Calculated properties

| Compound | Symmetry | Case | Theory | Remark | Result |
|---|---|---|---|---|---|
| Ca4Bi2O | I4/mmm | - | MACE-MPA-0 (machine-learned potential) | - | atomic volume 27.4 A^3/atom |
| SiSn | P3m1 | Va_Sn (q = 0) center (site 1 of 3), 24-atom cell | GGA-PBE | doubtful: the moment doesn't fit the electron count, so bands are partly filled on this k-mesh | calculated E_LUMO − E_HOMO 0.000 eV |
| Ga2CO (11-20) surface | P3m1 | 9.9 Å film | GGA-PBEsol | - | WF 4.97 eV |
| Ni3Sn2Sb2 (001) surface | C2/m | 10.2 Å film | GGA-PBEsol | - | near-Fermi-level density of states (DOS, window half-width ≈ 0.2 eV) 0.480 states/eV per atom |